Simulation summary

| Crystal | Space group | Functional | Remark | Enthalpy of formation [eV/atom] | lab value |
|---|---|---|---|---|---|
| RbZnSb | P6_3/mmc, #194 | DFT (r2SCAN) | - | -0.51 | - |
| TiCo2Al2 | I4/mmm | hybrid DFT (HSE06) | doubtful: it relaxed to a cell whose proportions differ from the given one's by over 8% | -0.42 | - |
| CaNiAlSi2 | I-4m2, #119 | LAK | - | -0.44 | - |
| Cu6AsN | Fm-3m, #225 | PET-OMAD-S (machine-learned potential) | - | 0.44 | - |
| CaCN2 | R-3m, #166 | PET-MAD-S 1.6 (machine-learned potential) | - | -1.08 | formation enthalpy -83.8 kcal/mol, or -0.908 eV/atom (298 K) |
| TiTa2Pt | Ama2, #40 | DFT (r2SCAN) | - | -0.58 | - |
| Ge3Si6C | R3m, #160 | rev-vdW-DF2 | doubtful: it includes the strain energy of another functional's geometry | 0.24 | - |
| Li4TiS4 | I-42m | optB88-vdW | - | -1.53 | - |